DFT results

PET-MAD-S 1.6 (machine-learned potential) predicts that PbSi7C8 in P3m1 (uniaxially strained by -0.75% along [0001]) has an energy relative to the unstrained cell of 0.949 meV/atom and a uniaxial stress, positive in tension of -3.474 GPa.
r²SCAN predicts that TiZr2HfN4 in Pmm2 ((001) in-plane biaxial strain of -2%) has a density of states within about 0.2 eV of the Fermi level of 0.248 states/eV per atom, an energy relative to the unstrained cell of 17.95 meV/atom and a mean in-plane stress, positive in tension of -12.90 GPa.
GGA-PBE predicts that MoWN2 in P-3m1 has a density of states within about 0.2 eV of the Fermi level of 0.436 states/eV per atom and a mean Fermi velocity of 7.365 10⁵ m/s.
r²SCAN predicts that Hg3Sb2 in Pn-3m has a volume of 31.8 Å³/atom.
GGA-PBE gives C14 Mn2Ti ((0001) in-plane biaxial strain of +2%) a lattice constant a of 4.824 Å, a lattice constant c of 7.664 Å, a density of 6.785 g/cm³, a mean distance to the nearest neighbour of 2.478 Å, a shortest distance from Ti to its first shell of neighbours of 2.743 Å and a longest distance from Ti to its first shell of neighbours of 2.943 Å. Experimentally, unstrained Mn2Ti (MgZn2 type, P63/mmc) has a = 4.831, c = 7.939 Å (X-ray diffraction).
r²SCAN predicts that CdSnGe2O7 in C2 (-2.4% biaxial strain in the (001) plane) has a calculated smallest direct gap of 2.856 eV.
GGA-PBE predicts that Co2CuAl3 in C2/m (-1.2% biaxial strain in the (001) plane) has a volume of 12.5 Å³/atom.
Stillinger-Weber (force field) predicts that Hg5SSe2Te2 in Imm2 has a bulk modulus of 49 GPa.
GGA-PBE predicts that Co2WMoO8 in P2 (-1.2% uniaxial strain along [100]) has a lattice constant a of 4.592 Å, a lattice constant b of 5.745 Å, a lattice constant c of 4.968 Å, a density of 6.660 g/cm³, a mean distance to the nearest neighbour of 1.891 Å and a shortest distance from Mo to its first shell of neighbours of 1.802 Å.
GGA-PBE gives Ni5Mg2B2Ge in P4/mbm a formation energy of -0.35 eV/atom.
r2SCAN+rVV10 predicts that In2Pd9Au in Cmmm (at 6 GPa) (remark: doubtful) has a density of states within about 0.4 eV of the Fermi level of 0.707 states/eV per atom.
PET-MAD-S 1.6 (machine-learned potential) predicts that Mg4SiGe in R-3m ((0001) in-plane biaxial strain of +0.8%) has a volume of 21.6 Å³/atom.
r²SCAN gives La2Y2Si3 in P-6m2 (at 1.5 GPa) a lattice constant a of 4.739 Å, a lattice constant c of 11.09 Å, a density of 4.157 g/cm³ and a mean distance to the nearest neighbour of 2.765 Å.
SCAN predicts that Ta2VTi2C5 in R-3m has a density of states within about 0.2 eV of the Fermi level of 0.322 states/eV per atom.
PET-OMAD-S (machine-learned potential) predicts that LaPd2As2 in I4/mmm has a volume of 19.1 Å³/atom.
revPBE gives tin dioxide (SnO2) in P3221 a calculated band gap of 1.91 eV. Experimentally, SnO2 (P42/mnm) has a band gap of 3.6 eV (bulk).